monoclinic Cr2AlAs in P21, monoclinic, -3% equibiaxial strain in (100)
functional: GGA-PBEsol
electronic DOS in a window of about ±0.2 eV centered on the Fermi energy: 1.026 states/eV per atom
spin polarization near EF: 2.08 %
maximum local spin moment: 0.167 μ_B
⟨σ∥⟩ (tension positive): -9.901 GPa

face-centered cubic Cd
functional: WC
electronic DOS in a window of about ±0.2 eV centered on the Fermi energy: 0.374 states/eV per atom

tetragonal Sn2HF in P-4m2, tetragonal, P = 6 GPa
functional: r²SCAN
electronic DOS in a window of about ±0.2 eV centered on the Fermi energy: 0.317 states/eV per atom

orthorhombic NiGe in Pnma, +2.4% uniaxial strain along [100], other dimensions held
functional: GGA-PBEsol
electronic DOS in a window of about ±0.2 eV centered on the Fermi energy: 0.308 states/eV per atom
strain-induced change in total energy: 5.424 meV per atom
tension-positive uniaxial stress: 5.403 GPa

rhombohedral CoCu in R-3m, rhombohedral
functional: rev-vdW-DF2
electronic DOS in a window of about ±0.2 eV centered on the Fermi energy: 1.004 states/eV per atom
average electron speed at the Fermi level: 3.350 10⁵ m/s
spin polarization near EF: -65.47 %
maximum local spin moment: 1.528 μ_B

Be3MnCoZn3 in P-4m2
functional: r²SCAN
electronic DOS in a window of about ±0.2 eV centered on the Fermi energy: 0.401 states/eV per atom
spin polarization near EF: -19.95 %
maximum local spin moment: 3.015 μ_B

rhombohedral Ag4Rh2HgSi in R3m, rhombohedral
functional: optB88-vdW
electronic DOS in a window of about ±0.2 eV centered on the Fermi energy: 0.528 states/eV per atom

hexagonal MoSbBr in P-6m2, hexagonal, P = 1 GPa
functional: PBE+D3(BJ)
electronic DOS in a window of about ±0.2 eV centered on the Fermi energy: 1.002 states/eV per atom

tetragonal La2Pt3Pd3 in P-4m2, tetragonal, +2% biaxial strain parallel to (100), zero out-of-plane strain
functional: GGA-PBEsol
remark: doubtful
electronic DOS in a window of about ±0.2 eV centered on the Fermi energy: 0.550 states/eV per atom

rhombohedral In3V2As3 in R32, rhombohedral
functional: r²SCAN
electronic DOS in a window of about ±0.2 eV centered on the Fermi energy: 0.399 states/eV per atom
spin polarization near EF: 27.48 %
maximum local spin moment: 2.166 μ_B

tetragonal ordered Ta0.5Nb0.5Ga3 in P4/mmm, tetragonal, +3% equibiaxial strain in (001)
functional: r²SCAN
electronic DOS in a window of about ±0.2 eV centered on the Fermi energy: 0.154 states/eV per atom
strain-induced change in total energy: 26.27 meV per atom
⟨σ∥⟩ (tension positive): 8.679 GPa

B2NP in P-3m1
functional: r²SCAN
electronic DOS in a window of about ±0.2 eV centered on the Fermi energy: 0.271 states/eV per atom
average electron speed at the Fermi level: 10.32 10⁵ m/s

monoclinic FeCoPt in C2/m, monoclinic, +3% equibiaxial strain in (100)
functional: rSCAN
electronic DOS in a window of about ±0.2 eV centered on the Fermi energy: 0.749 states/eV per atom
spin polarization near EF: -63.53 %
maximum local spin moment: 3.077 μ_B

Pt3SSe5 in P3m1, -1% biaxial strain in the (0001) plane
functional: optB88-vdW
electronic DOS in a window of about ±0.2 eV centered on the Fermi energy: 0.199 states/eV per atom

ReSSe, two-dimensional crystal
functional: GGA-PBEsol
electronic DOS in a window of about ±0.2 eV centered on the Fermi energy: 0.550 states/eV per atom
in-plane ⟨Y2D⟩: 125.7 N/m

InAuO in Cmme, at 3 GPa
functional: GGA-PBEsol
electronic DOS in a window of about ±0.2 eV centered on the Fermi energy: 0.110 states/eV per atom

tetragonal IrCu7 in P4/mmm, tetragonal, uniaxially strained by +1.5% along [110]
functional: GGA-PBE
electronic DOS in a window of about ±0.2 eV centered on the Fermi energy: 0.457 states/eV per atom

rhombohedral LiOsO3 in R-3c, rhombohedral
functional: RPBE
electronic DOS in a window of about ±0.2 eV centered on the Fermi energy: 0.537 states/eV per atom

monoclinic AuCu3Ge4 in P2/m, monoclinic, uniaxially strained by +3% along [100]
functional: rSCAN
electronic DOS in a window of about ±0.2 eV centered on the Fermi energy: 0.335 states/eV per atom

rhombohedral HgSiAsBi in R3m, rhombohedral
functional: LDA
electronic DOS in a window of about ±0.2 eV centered on the Fermi energy: 0.543 states/eV per atom
average electron speed at the Fermi level: 3.546 10⁵ m/s

Ga4N3As in P3m1, +3% uniaxial strain along [1-100], other dimensions held
functional: LDA
electronic DOS in a window of about ±0.2 eV centered on the Fermi energy: 0.110 states/eV per atom
strain-induced change in total energy: 7.121 meV per atom
tension-positive uniaxial stress: 5.973 GPa

Fe2PtPdNi2 in P2/m, +1.5% shear strain between [001] and [010]
functional: GGA-PBE
electronic DOS in a window of about ±0.2 eV centered on the Fermi energy: 0.865 states/eV per atom
spin polarization near EF: -57.90 %
maximum local spin moment: 2.901 μ_B
strain-induced change in total energy: 0.565 meV per atom
shear stress τ: 0.933 GPa

tetragonal In2S2Te in I4/mmm, tetragonal
functional: GGA-PBEsol
electronic DOS in a window of about ±0.2 eV centered on the Fermi energy: 0.841 states/eV per atom

hexagonal LaRe3Si2 in P6/mmm, hexagonal
functional: LDA
remark: doubtful
electronic DOS in a window of about ±0.2 eV centered on the Fermi energy: 0.732 states/eV per atom